First-principles data

formula, space group, system, theory, result, experimental value
rhombohedral B1 Ga1 P2, R3m, +4.5% uniaxial strain along [11-20], PBEsol on HSE06 bands + SOC, "300 K electron mobility averaged over x, y and z 224.1 cm²/(V s); μe along the stress axis at 300 K 415.4 cm²/(V s); μn (⊥ stress, avg., 300 K) 128.4 cm²/(V s); hole mobility at 300 K averaged over x, y and z 585.5 cm²/(V s); μh along the stress axis at 300 K 411.7 cm²/(V s); mean hole mobility transverse to the applied stress at 300 K 672.5 cm²/(V s)", -
3C-SiC, -, -, PBEsol on HSE06 bands + SOC, "300 K electron mobility averaged over x, y and z 2070 cm²/(V s); mean μe in the strained plane at 300 K 2070 cm²/(V s); μe at 300 K (⊥ strained plane) 2070 cm²/(V s); hole mobility at 300 K averaged over x, y and z 167.5 cm²/(V s); ⟨μh⟩ in the strained plane (300 K) 167.5 cm²/(V s); component of the hole mobility tensor normal to the strained plane at 300 K 167.5 cm²/(V s)", "electron mobility 950 cm²/(V s) (zincblende, 298 K), hole mobility 0.005 m²/(V s) (3C, 300 K, undoped)"
rock-salt SrSe, Fm-3m, at 8 GPa, PBEsol on HSE06 bands + SOC, "300 K electron mobility averaged over x, y and z 91.07 cm²/(V s); hole mobility at 300 K averaged over x, y and z 53.52 cm²/(V s)", -
trigonal ordered In₀.₅Al₀.₅P, P3m1, -4.5% biaxial strain in the (0001) plane, PBEsol on HSE06 bands + SOC, "300 K electron mobility averaged over x, y and z 188.7 cm²/(V s); mean μe in the strained plane at 300 K 164.4 cm²/(V s); μe at 300 K (⊥ strained plane) 237.1 cm²/(V s); hole mobility at 300 K averaged over x, y and z 181.7 cm²/(V s); ⟨μh⟩ in the strained plane (300 K) 234.7 cm²/(V s); component of the hole mobility tensor normal to the strained plane at 300 K 75.66 cm²/(V s)", "In0.5Al0.5P (alloy, F-43m): electron mobility 400 cm²/(V s) (1e+17 carriers per cm³, 300 K, n-type, Se-doped)"